DFT results

Crystal; Space group; System; Method; Remark; Result
Si-XII; -; neutral monovacancy (site 2 of 2), 32-atom supercell; DFT (LDA); -; calculated gap between filled and empty levels 0.000 eV
ordered InP0.125Sb0.875; P1; -; HSE03; -; calculated gap between filled and empty levels 0.198 eV
CuInS2; P6_3/mmc; Ge atom occupying an In lattice site, on 1 of 8 sublattice sites; DFT-PBEsol; -; calculated gap between filled and empty levels 0.000 eV
ordered CuGa0.5Al0.5O2; C2/m; neutral interstitial H atom, 32-atom simulation cell, +2.4% equibiaxial strain parallel to (10-10); r²SCAN0; doubtful: the moment doesn't fit the electron count, so bands are partly filled on this k-mesh; "calculated gap between filled and empty levels 0.000 eV; net spin moment of the cell 0.778 μB; largest spin moment on one atom 0.217 μB"